Calculated properties

Compound	Symmetry	System	Theory	Result
Rb2SSc2Te3	R3m, #160	-	r2SCAN	high-frequency dielectric constant ε∞ (r2SCAN) 6.82
AlBaKTe4Zn	I222, #23	-	r2SCAN+rVV10	volume per atom 31.2 Å3/atom
B8Ba23O24Sb8Zn	P3m1, #156	(11-22) slab	r2SCAN	surface energy 0.65 J/m2
As5BeGa4Li	I-4, #82	-	r2SCAN	density 4.98 g/cc; E_hull (compound itself excluded from the hull) 37 meV per atom; cohesive energy per atom 3.28 eV/atom